Simulation summary

orthorhombic MnAs2 [Pnnm, No. 58], transition: Curie by PBE linear response => θCW (linear response) 109 K, magnon band width W_mag (linear-response method) 124 meV
rhombohedral AlCrO3 [R-3, No. 148], transition: Néel by r2SCAN linear response => θCW (linear response) -431 K, magnon band width W_mag (linear-response method) 77 meV, magnon velocity from linear response 23.1 km/s
Heusler Ru2MnSi, transition: Néel by PBE linear response => θCW (linear response) 93 K, magnon band width W_mag (linear-response method) 81 meV, magnon velocity from linear response 27.9 km/s [experimental value: Curie-Weiss temperature 21 K]
cubic Rh2CoGa [Fm-3m, No. 225], transition: Curie by PBE linear response => θCW (linear response) 780 K, magnon band width W_mag (linear-response method) 168 meV
Ag2MnZrS4 [Pm], transition: Néel by r2SCAN linear response => θCW (linear response) -126 K, magnon band width W_mag (linear-response method) 10 meV, magnon velocity from linear response 7.5 km/s